Formula	Symmetry	System	Method	Remark	Result
InCr$_4$NiSe$_8$	F-43m	-	vdW-DF2	doubtful: the cell isn't fully relaxed	total magnetic moment per atom 0.9 μB/atom
thoreaulite (Ta$_2$SnO$_6$)	-	under biaxial strain of -4.5% in the (010) plane	GLLB-SC	doubtful	m$_e$* 2.39 m₀
MnCu$_2$NiTe$_4$	P-42m	-	HSE06 hybrid DFT	-	total magnetic moment per atom 0.0 μB/atom
Ba$_2$LiAg$_3$Sn$_4$	P-4m2	-	r2SCAN meta-GGA	-	volume 27 Å^3/atom
silicon(IV) bromide	I-43m	-	rev-vdW-DF2	-	absorption edge at α = 10 μm⁻¹ 4.476 eV; reflectivity R(λ = 589 nm) 9.652 %; n(589 nm) 1.901; extinction coefficient k at 589 nm 0.000; n(193 nm) 2.635; extinction coefficient k at 193 nm 0.599
TaCoNi$_2$	I4/mmm	-	MS-B86bl	-	D(E) averaged from about 0.2 eV below to about 0.2 eV above E$_F$ 1.249 states/eV per atom; mean Fermi velocity ⟨v$_F$⟩ 1.466 10⁵ m/s
C$_6$H$_2$F$_4$O$_2$	P2$_1$/c	-	GLLB-SC	-	m$_e$* 0.75 m₀
Si2H4O2SSe	Pc	at 3 GPa	GLLB-SC	doubtful: the k-points may have missed a band edge, or a crossing of bands	m$_e$* 1.11 m₀
IrCuZnGa	I-4m2	-	HSE06 hybrid DFT	doubtful: it includes the strain energy of another functional's geometry	E$_{form}$ -0.3 eV atom⁻¹
Mn$_3$CoGa$_4$	P4/mmm	-	r2SCAN meta-GGA	doubtful	E$_{form}$ -0.2 eV atom⁻¹
Cu$_3$BiTe$_4$	P-43m	-	r2SCAN meta-GGA	-	volume 29 Å^3/atom
C$_{18}$H$_{18}$Br$_2$N$_2$O$_2$	P-1	-	sX-LDA	doubtful	m$_e$* 2.31 m₀
Pt$_3$AuSn$_8$	R-3	under 3 GPa pressure	CHGNet 0.3.0 (machine-learned potential)	-	volume 23 Å^3/atom
Hf3Zr2TaN6	P3m1	-	r2SCAN meta-GGA	-	volume 12 Å^3/atom
LiSc$_4$Ru$_2$	R-3m	-	r2SCAN meta-GGA	-	C$_{33}$ 119.9 GPa; C$_{44}$ 33.66 GPa; ν$_{VRH}$ 0.392; longitudinal wave velocity of the polycrystalline aggregate 4.949 km/s; polycrystalline transverse sound velocity 2.087 km/s; Debye temperature Θ$_D$ from the average sound velocity 263.8 K
Ba$_2$GaVO$_6$	Fm-3m	-	PET-MAD-S 1.6 (machine-learned potential)	-	VRH shear modulus G 104.1 GPa; Hill Young's modulus E$_H$ 259.3 GPa; C$_{11}$ 264.5 GPa; C$_{12}$ 122.0 GPa; C$_{44}$ 134.3 GPa; ν$_{VRH}$ 0.245